DFT results

At the GGA-PBE level, Pb5S4Se [R-3m] shows a formation energy of -0.56 eV per atom. At the rVV10 level, a sheet of TiSnS4 [P2/m] (1 layer) (remark: doubtful: it includes the strain energy of another functional's geometry) shows a formation energy of -0.80 eV per atom.